When H2 adsorbed on a full inhibitor layer of benzotriazole (bound by benzotriazole + OH* → C6H4N3* + H2O; 2.1 per nm²) on amorphous SiO$_{2}$ surface with an OH density of 4.1 nm⁻² (1.45 nm² cell, gas at 10 Pa) is calculated with transition-state theory on HSE06-D3(BJ)//r2SCAN+rVV10 (remark: r2SCAN+rVV10 missed its lab check on layers' densities and losses; one patch of a glass that a learned potential made; the slab has a lower form), the log10(equilibrium coverage) of the molecularly adsorbed species at 250 °C, as a fraction of sites and with reactions neglected is -6.9.